Simulation summary

HfZrW2C4 (C2/m), (010) surface, 4.7 Å film by DFT (r2SCAN) -> mean distance to the nearest neighbour 2.125 Å, distance between the film's outermost nuclei 3.226 Å, shortest distance between two atoms 2.049 Å
beta-AgGaO2 (100), 5.5 Å film by DFT (r2SCAN) -> mean distance to the nearest neighbour 1.886 Å, distance between the film's outermost nuclei 4.252 Å, shortest distance between two atoms 1.781 Å
LiMgCl2Br (P21/m), (010) surface, 11.3 Å film by hybrid DFT (HSE06) -> mean distance to the nearest neighbour 2.416 Å, distance between the film's outermost nuclei 10.39 Å, shortest distance between two atoms 2.308 Å
VRh8, thin film exposing the (100) face, about 8 Å thick ({110} on the underlying cubic axes), with Co for the outermost Rh by DFT-PBEsol (remark: doubtful) -> mean distance to the nearest neighbour 2.452 Å, height between the outermost atoms 6.280 Å, distance from a replaced site to the nearest atom of the rest of the film 2.407 Å
MgCdS2 (P-4m2), (100) surface, 18.3 Å film by hybrid DFT (HSE06) -> mean distance to the nearest neighbour 2.461 Å, distance between the film's outermost nuclei 16.66 Å, shortest distance between two atoms 2.371 Å
tetragonal Ti2NbIn (110) (P4/mmm, No. 123), 9.4 Å film by DFT (r2SCAN) -> mean distance to the nearest neighbour 2.765 Å, distance between the film's outermost nuclei 7.463 Å, shortest distance between two atoms 2.684 Å
FeIr2Pd (R-3m), (11-20) surface, 8.1 Å film by DFT-PBEsol -> mean distance to the nearest neighbour 2.539 Å, distance between the film's outermost nuclei 6.867 Å, shortest distance between two atoms 2.481 Å
trigonal Sn2Se3 (P-3m1, No. 164), atomically thin sheet, 1 layer by r²SCAN+D3(BJ) -> mean distance to the nearest neighbour 2.772 Å, height between the outermost atoms 6.538 Å, lattice constant a 3.990 Å